Computed values

r2SCAN+rVV10//rev-vdW-DF2 run on NO adsorbate layer on the mixed Mo–Si termination of tetragonal MoSi2(110), surface cell area 1.25 nm² (remark: not checked against measurements) finished: mean adsorption energy per adsorbate (negative if bound) (2.4 per nm²) = -2.94 eV, mean adsorption energy per adsorbate (negative if bound) (5.6 per nm²) = -2.62 eV, mean adsorption energy per adsorbate (negative if bound) (8.0 per nm²) = -2.43 eV, mean adsorption energy per adsorbate (negative if bound) (8.8 per nm²) = -2.28 eV, mean adsorption energy per adsorbate (negative if bound) (9.6 per nm²) = -2.13 eV
PBEsol run on cubic Cu (copper) [Fm-3m], F_i at the pure edge dislocation, b = (1/2)⟨110⟩,, 1/2⟨110⟩(111) slip system, dislocation line along ⟨112⟩, one defect every 8.7 Å along the dislocation (remark: the same calculation in r2SCAN missed its lab check) finished: binding energy to the dislocation (positive if they attract) = 1.12 eV
transition-state theory on rev-vdW-DF2//r2SCAN+rVV10 run on methylated a-SiO2 (SiOCH model) with 2.8 Si-CH3 and 1.4 OH per nm², diethyl disulfide adsorbed, surface cell area 1.45 nm², p = 10 Pa (remark: not checked against measurements; one patch of a glass that a learned potential made; the slab may have a lower form) finished: log10 of the equilibrium fractional coverage by the intact molecule, ignoring reactions (250 °C) = -7.1
RPBE//rev-vdW-DF2 run on TiSi2(131) surface step SiClF2(ad) → SiClF(ad) + F(ad) (Strukturbericht C54, Si/Ti-terminated, cell edges a < b < c) (remark: not checked against measurements) finished: reaction energy (each species adsorbed separately) = -0.52 eV
HSE06 on r2SCAN geometries run on a-InGaZnO (In:Ga:Zn = 2:1:2), H atom (neighbours Zn at 1.68 Å (which has 4 O), Ga at 1.99 Å (4 O); nearest O at 2.15 and 2.41 Å) with the most spin in its sphere at interstitial H (charge 0; as H on metal; nearest metals Zn at 1.7 Å, Ga at 2.0 Å, In at 2.9 Å, In at 3.0 Å and Ga at 3.2 Å) (remark: a learned potential made the glass; the structure isn't a minimum in HSE06; this form is never the stable one in HSE06) finished: net s spin on the atom (in its PAW sphere) = 0.227 electrons
r2SCAN run on Y,Ti-codoped t-HfO2 (P42/nmc) with 6.25% Y and 3.12% Ti on the cation sublattice and 1.56% of O sites vacant for charge compensation, relaxed lattice parameters and positions (zero stress), one Hf29Y2TiO63 SQS, no configurational averaging (remark: not checked against measurements) finished: calculated band gap (counting any defect levels) = 4.10 eV
LAK on r2SCAN geometries run on amorphous indium gallium oxide with an atomic In:Ga ratio of 3:1, In atom (bonded to 5 O; to 6 O without the defect; 2.77 Å from the defect) at interstitial H (charge +1; as a hydroxyl; nearest metals In at 2.7 Å, In at 2.8 Å, In at 2.8 Å, In at 3.0 Å and In at 3.0 Å) (remark: such values missed their lab check, which had only other elements; a learned potential made the glass; includes a lasting rearrangement of the glass) finished: quadrupole coupling C_Q of ¹¹⁵In = 146 MHz
HSE06 on r2SCAN+rVV10 geometries run on monoclinic (P21/c) HfO2 with Ni on 6.25% of the cation sites and compensating vacancies on 3.12% of the O sites, stress-free, one quasi-random Hf30Ni2O62 cell (remark: not checked against measurements) finished: highest filled level relative to the polar Pca21 phase's (aligned at the anions) = 0.01 eV, lowest empty level relative to the polar Pca21 phase's (aligned at the anions) = -0.10 eV
r2SCAN+rVV10 run on amorphous Si44O66 cell representing SiOₓ at x = 1.5, reaction Si-Si + NH3 → Si-NH2 + H-Si of one molecule with one Si-Si bond, for the bond with the lowest-lying transition state identified (remark: barely checked against measurements; the glass is a bond-switching model; probably about 0.2 eV too low, to judge by coupled cluster on molecules) finished: activation barrier (from the molecule's lowest state beside the bond) = 1.19 eV
HSE06 on r2SCAN+rVV10 geometries run on tetragonal (P42/nmc) Hf0.5Zr0.5O2 with Ca on 3.12% of the cation sites and compensating vacancies on 1.56% of the O sites, clamped to the polar phase's (001) plane at 0% biaxial strain, in its own lowest orientation, one quasi-random Zr16Hf15CaO63 cell (remark: the same calculation in r2SCAN+rVV10 missed its lab check) finished: energy relative to the polar Pca21 film = 43.5 meV per formula unit
r2SCAN run on amorphous indium zinc oxide with an atomic In:Zn ratio of 1:3, O atom (bonded to 1 In and 3 Zn; 2.93 Å from the defect) at an O vacancy holding two H (charge +2; as one H on metal and a hydroxyl; the missing O was bonded to 3 In and 1 Zn; nearest metals Zn at 2.1 Å, In at 2.1 Å, In at 2.2 Å, In at 2.7 Å and Zn at 2.8 Å) (remark: not checked against measurements; a learned potential made the glass; without the cell's charged background, about 0.2 eV higher per unit of positive charge; with the core hole its sign may differ) finished: initial-state O 1s binding-energy shift (relative to its element's mean in the defect-free film) = -0.05 eV, initial-state O 1s binding-energy shift (relative to the same atom without the defect) = 0.30 eV
PBEsol ΔSCF on r2SCAN geometries run on sinoite (disilicon dinitride oxide), Ti at the Si position, charge 0, atom: N with 2 Si at 1.71 Å and 1 Ti at 1.87 Å, 1.9 Å from the defect (remark: such values missed their lab check) finished: core-level N 1s binding-energy shift (relative to the perfect crystal) = -0.56 eV